Calculated properties

Crystal & Space group & Case & Functional & Result & measured \\
\hline
Rb$_2$PdAgF$_6$ & I4/mmm & neutral Ag$_{\mathrm{i}}$, 30-site supercell & DFT-PBEsol & density of states within about 0.4 eV of the Fermi energy 0.190 states/eV per atom & - \\
Mg$_2$Cd$_2$S$_3$Te & P3m1 & (11$\bar{2}$0)-oriented surface, film 6.3 angstroms in thickness & sX-LDA & theoretical E$_g$ (direct) 2.387 eV & - \\
InAl3BAs5 & R3m & - & DFT-r2SCAN & cell parameter a 3.962 Å; unit cell dimension c 48.99 Å & - \\
BaIrAs$_2$ & Cmcm & (100)-oriented surface, film 11.5 angstroms in thickness & DFT-PBEsol & workfunction 3.39 eV & - \\
La$_3$CoBi & R$\bar{3}$m & Al$_{\mathrm{Co}}$, substitution level 1/7 & r2SCAN+rVV10 & density of states within about 0.4 eV of the Fermi energy 0.836 states/eV per atom & - \\
Pd & R-3m & (0001) surface, 13.6 Å film & DFT-HSE06 & workfunction 5.42 eV & Pd (Fm-3m): work function 5 eV (photoelectric) \\
MgBe$_3$Ge$_4$P$_8$ & C2 & - & MACE-MPA-0 (machine-learned potential) & E$_f$ -0.25 eV atom⁻¹ & - \\
Ni$_5$Cu & P$\bar{6}$m2 & - & DFT-PBEsol & volume per atom 10.5 A^3/atom & - \\